DFT results

crystal	space group	system	theory	remark	result
Zr8Rh	I4/mmm	same cell size and shape as Nb8Rh	rVV10	-	density of states within about 0.2 eV of the Fermi level 1.248 states/eV per atom
Ba2LaRuO6	R-3	+1.6% uniaxial strain along [1-100]	r²SCAN0	-	magnetic moment 0.30 μB/atom
CsKInBi	R3m	pressure: 0.5 GPa	BLYP	-	hole mass (harmonic mean over directions) 0.654 m_e
V2Sn3S6Se4	P3m1	-	TM	doubtful: the average over energy may be far from the value at the Fermi level itself, and can even change the other way	density of states within about 0.4 eV of the Fermi level 0.375 states/eV per atom
Pt2ZnGe2	P-3m1	pressure: 8 GPa	vdW-DF3-opt2	-	volume 16.1 Å³/atom
MgAg2F8	I422	same cell size and shape as MgCu2F8	DFT-PBEsol	-	onset of strong absorption (10 per μm) 1.770 eV; reflectance at 589 nm 17.06 %; refractive index at 589 nm 2.329; extinction coefficient at 589 nm 0.386; refractive index at 193 nm 0.866; extinction coefficient at 193 nm 0.266
Co3Pd5	P4/mmm	-	PET-OMat-S (machine-learned potential)	-	shear modulus (Hill average) 72.46 GPa; Young's modulus (Hill average) 188.0 GPa; elastic constant C11 278.7 GPa; elastic constant C12 69.08 GPa; elastic constant C13 121.5 GPa; elastic constant C33 211.6 GPa
Rh3Ni5	Cmmm	-	DFT-r2SCAN	-	magnetic moment 0.87 μB/atom
AgCu	P4/mmm	-1% uniaxial strain along [100]	LAK	doubtful	mean Fermi velocity 12.52 10⁵ m/s
Heusler MnRu2Sb	-	-	OFR2	-	magnetic moment 1.01 μB/atom
Pb2ZnF6	I4/mmm	-	DFT-r2SCAN	-	computed smallest direct gap 4.635 eV
C9Cl5N	P-1	-	SevenNet-0+D3(BJ) (machine-learned potential)	-	shear modulus (Hill average) 4.97 GPa; Young's modulus (Hill average) 12.87 GPa; Poisson's ratio (Hill average) 0.294